DFT results

| Compound | Symmetry | System | Theory | Remark | Result | expt. |
|---|---|---|---|---|---|---|
| Bi8O8TeSe3 | C2/m | - | rev-vdW-DF2 | - | calculated E_gap 0.26 eV | - |
| InGa2As3(1 0 0) surface | I-4m2 | thickness t = 6.2 Å | DFT-PBE | - | ionisation energy 4.90 eV | - |
| Mo3CP2 | R32 | S incorporated on the C sublattice (S_C), 1 out of 4 | DFT (LDA) | doubtful: it includes the strain energy of another functional's geometry | substitution energy -1.84 eV | - |
| Mo3WS4Se4 | R3m | - | r²SCAN+D3(BJ) | - | unit-cell edge length a 6.475 Å; cell parameter along the c axis 18.90 Å; D_calc 6.650 g/cm³; mean nearest-neighbour distance 2.443 Å; average spacing between neighboring layers 6.299 Å | - |
| TaNbO5 | Cm | - | DFT-PBE | - | mean atomic volume 14.2 Å³/atom | - |
| Li8Na4Hg3Pb | Pm-3m | - | RPBE | - | calculated E_gap 0.00 eV | - |
| ZnGeN2(11-20) surface | R3m | thickness t = 9.5 Å | DFT-PBEsol | - | electron affinity (EA) 5.04 eV | - |
| argutite (GeO2) | - | (1 0 0) face, thickness t = 11.1 Å | DFT-r2SCAN | - | mean nearest-neighbour distance 1.855 Å; film thickness measured between the outermost atomic centers 10.78 Å; minimum atomic pair distance r_min 1.815 Å | - |
| Zr2Pt3S3Se7 | P3m1 | neutral missing Zr atom (v_Zr) (next to 6 Se), supercell size: 45 atoms | PBE+D3(BJ) | - | N(E) within ~0.4 eV of E_F 0.318 states/eV per atom | - |
| Li4SrS2Br2 | P4/mmm | Ag substituting for Li, 1 in 16 | MACE-MPA-0 (machine-learned potential) | - | substitution energy 1.55 eV | - |
| Li4Ga4Al2SnGe | Cm | - | DFT-PBE | doubtful: it includes the strain energy of another functional's geometry | formation energy per atom -0.20 eV atom⁻¹ | - |
| chalcopyrite CuGaTe2 | I-42d | (110) surface, 6.4 Å film | DFT-PBEsol | - | electron affinity (EA) 4.72 eV | - |
| fcc Ni(0 0 1) surface | - | thickness t = 3.5 Å | DFT-PBE | - | vacuum work function 4.98 eV | work function 5.22 eV ((001) face) |
| LiAg | - | thin film exposing the (10-10) face, about 8 Å thick, with gold in place of the outermost lithium | DFT-PBE | - | mean nearest-neighbour distance 2.693 Å; height difference Δz between the highest and lowest atoms 6.602 Å; first-neighbor distance from a substitutional site to the film's host atoms 2.635 Å | - |
| InAlBAs3 | P3m1 | - | MACE-MPA-0 (machine-learned potential) | - | bulk modulus K 69 GPa | - |
| Ga3AlSbPAs2 | Pm | - | PET-OMat-S (machine-learned potential) | - | Hill-averaged shear modulus G_H 37.92 GPa; VRH-averaged elastic modulus E 93.89 GPa; highest Γ-point phonon frequency of the simulation cell 384.4 1/cm; energy of mixing ΔE_mix (reference states: Ga3AlP2As2 and Ga3AlSb2As2, both in space group Pm) 12.97 meV per atom | - |
| W2MoS4Se2 | Cm | - | MACE-MPA-0+D3(BJ) (machine-learned potential) | - | bulk modulus K 72 GPa | - |
| SrCuNiAs2 | I-4m2 | Bi substituting for As, 1 in 10 | DFT-r2SCAN | - | N(E) within ~0.4 eV of E_F 0.401 states/eV per atom | - |
| C15 TiCo2 | Fd-3m | Mo incorporated on the Ti sublattice (Mo_Ti), 1 out of 8 | WC | - | N(E) within ~0.4 eV of E_F 1.428 states/eV per atom; highest spin moment of any atom 0.003 Bohr magnetons | - |
| β-SrSi2(1 1 0) surface | - | thickness t = 10.9 Å | DFT-r2SCAN | - | mean nearest-neighbour distance 2.602 Å; film thickness measured between the outermost atomic centers 9.517 Å; minimum atomic pair distance r_min 2.295 Å | - |
| Hf2V2GeSi | P4mm | Zr incorporated on the vanadium sublattice (Zr_V), 1 out of 8 | DFT-PBEsol | - | substitution energy 0.46 eV | - |
| SnPtS4 | C2/m | 2D form, layer count 1 | PBE0@PBE | - | calculated minimum direct band gap 3.226 eV | - |
| Cd3S2Se(11-20) surface | P-3m1 | thickness t = 3.9 Å | PET-OMAD-S (machine-learned potential) | - | surface energy σ 0.46 J m-2 | - |
| CrMoCN | P-6m2 | - | DFT-PBEsol | - | stiffness matrix element C33 871.5 GPa; stiffness matrix element C44 273.2 GPa; Poisson's ratio from the Hill-averaged bulk and shear moduli 0.217; polycrystalline longitudinal elastic wave velocity v_l 9.433 km/s; transverse acoustic velocity v_T in polycrystalline form 5.668 km/s; elastic-constant Debye temperature T_D 897.9 K | - |